Calculated properties

r2SCAN run on Al2 Au3 La1 (P6/mmm, no. 191) finished: density of electronic states g(E) within roughly 0.2 eV on either side of the Fermi level = 0.474 states/eV per atom
OFR2 run on Bi4As3Se (Pm) finished: density of electronic states g(E) within roughly 0.2 eV on either side of the Fermi level = 0.395 states/eV per atom
PBEsol run on NpS (neptunium monosulfide) (Pm3̄m, no. 221) finished: density of electronic states g(E) within roughly 0.2 eV on either side of the Fermi level = 2.320 states/eV per atom, Fermi-surface average of vF = 1.698 10⁵ m/s, electron spin polarization in an energy window around EF = 83.29 %, Hill shear modulus = 53.86 GPa, aggregate Young's modulus Y (VRH) = 138.8 GPa, stiffness matrix element C11 = 185.5 GPa
PBEsol run on MnPt4Ni5 (P4/m) (remark: doubtful) finished: density of electronic states g(E) within roughly 0.2 eV on either side of the Fermi level = 1.825 states/eV per atom, electron spin polarization in an energy window around EF = -24.03 %
PBEsol run on Co1 Ir2 Y2 (Immm, no. 71), P = 10 GPa finished: density of electronic states g(E) within roughly 0.2 eV on either side of the Fermi level = 1.010 states/eV per atom, electron spin polarization in an energy window around EF = -44.69 %, max. atomic spin moment ms = 0.941 μ_B, magnetocrystalline anisotropy energy (MAE, easy axis positive) = 0.264 meV atom⁻¹, magnetocrystalline anisotropy energy per unit volume (positive values favor an easy axis) = 2.397 MJ/m³, orbital magnetic moment of the most magnetic element = 0.098 μ_B
r2SCAN run on Ga1 Ni1 Sc1 (P6̄2m, no. 189), +1.5% [11̄00] uniaxial strain (remark: doubtful) finished: density of electronic states g(E) within roughly 0.2 eV on either side of the Fermi level = 0.706 states/eV per atom, E_strain = 1.349 meV atom⁻¹
PBEsol+SOC run on Ce1 Ni1 Si1 (I4₁md, no. 109) finished: density of electronic states g(E) within roughly 0.2 eV on either side of the Fermi level = 1.577 states/eV per atom
rev-vdW-DF2 run on fluorite-type PtSn₂, [110]–[001] shear strain: +2.25% finished: density of electronic states g(E) within roughly 0.2 eV on either side of the Fermi level = 0.378 states/eV per atom, Fermi-surface average of vF = 8.671 10⁵ m/s, E_strain = 1.045 meV atom⁻¹, tangential stress = 0.576 GPa
HSE06 run on Ge2 Mo1 Si4 Ti2 (C222, no. 21), (100) in-plane biaxial strain of +1.5% finished: density of electronic states g(E) within roughly 0.2 eV on either side of the Fermi level = 0.227 states/eV per atom
PBEsol run on Al2 Co1 Sn1 (P6₃/mmc, no. 194), in the Mg₂CoSn lattice finished: density of electronic states g(E) within roughly 0.2 eV on either side of the Fermi level = 0.757 states/eV per atom, electron spin polarization in an energy window around EF = -3.12 %, max. atomic spin moment ms = 0.528 μ_B
PBEsol run on ordered W₀.₄Mo₀.₆N (P6̄m2, no. 187) finished: density of electronic states g(E) within roughly 0.2 eV on either side of the Fermi level = 0.575 states/eV per atom
WC run on Ag2 Cu3 Pt4 (Imm2, no. 44) finished: density of electronic states g(E) within roughly 0.2 eV on either side of the Fermi level = 0.746 states/eV per atom
HSE06 run on Cu2 Ni1 Sn1 (P4/mmm, no. 123), -4.5% axial strain along [110] at fixed cross-section finished: density of electronic states g(E) within roughly 0.2 eV on either side of the Fermi level = 0.284 states/eV per atom, Fermi-surface average of vF = 10.30 10⁵ m/s, E_strain = 24.38 meV atom⁻¹, stress along the uniaxial loading direction (positive for tension) = -14.08 GPa
HSE06 run on Cu6 Si1 (R3̄m, no. 166) finished: density of electronic states g(E) within roughly 0.2 eV on either side of the Fermi level = 0.219 states/eV per atom
r2SCAN run on Ce1 In1 Rh1 (P6̄2m, no. 189) finished: density of electronic states g(E) within roughly 0.2 eV on either side of the Fermi level = 1.322 states/eV per atom
BLYP run on ScRh4Ga3 (Pmmm) finished: density of electronic states g(E) within roughly 0.2 eV on either side of the Fermi level = 0.311 states/eV per atom
PBEsol run on Ag1 Co4 Ru5 (P4/mmm, no. 123), -2% [100] uniaxial strain finished: density of electronic states g(E) within roughly 0.2 eV on either side of the Fermi level = 1.264 states/eV per atom, electron spin polarization in an energy window around EF = -2.09 %, E_strain = 5.632 meV atom⁻¹, stress along the uniaxial loading direction (positive for tension) = -7.375 GPa
SCAN+rVV10 run on YFe2C6 (P6/mmm), on the lattice of YFe2O6 finished: density of electronic states g(E) within roughly 0.2 eV on either side of the Fermi level = 0.462 states/eV per atom, electron spin polarization in an energy window around EF = 4.30 %, max. atomic spin moment ms = 2.901 μ_B
BLYP run on Hf3 Si4 Ta3 (Amm2, no. 38) finished: density of electronic states g(E) within roughly 0.2 eV on either side of the Fermi level = 0.317 states/eV per atom
OFR2 run on Cr1 Mo5 (C2/m, no. 12), +0.5% [010] uniaxial strain finished: density of electronic states g(E) within roughly 0.2 eV on either side of the Fermi level = 0.626 states/eV per atom
PBEsol run on Co1 Fe5 Ni3 Pt1 (P4mm, no. 99), +1.6% biaxial strain parallel to (001), zero out-of-plane strain finished: density of electronic states g(E) within roughly 0.2 eV on either side of the Fermi level = 0.889 states/eV per atom, electron spin polarization in an energy window around EF = -57.39 %, max. atomic spin moment ms = 2.727 μ_B, E_strain = 7.979 meV atom⁻¹, mean in-plane stress σ∥ (positive = tensile) = 6.636 GPa
PBEsol run on Os1 Rh8 Ru1 (P2/m, no. 10), (100) in-plane biaxial strain of -2% (remark: doubtful: the average over energy may be far from the value at the Fermi level itself, and can even change the other way) finished: density of electronic states g(E) within roughly 0.2 eV on either side of the Fermi level = 1.105 states/eV per atom
PBEsol run on CoGe₂ (cobalt digermanide) (C2/m, no. 12), (001) in-plane biaxial strain of +1% finished: density of electronic states g(E) within roughly 0.2 eV on either side of the Fermi level = 0.495 states/eV per atom, E_strain = 2.114 meV atom⁻¹, mean in-plane stress σ∥ (positive = tensile) = 2.277 GPa
BEEF-vdW run on NiIr3Ga4 (Im-3m) finished: density of electronic states g(E) within roughly 0.2 eV on either side of the Fermi level = 0.611 states/eV per atom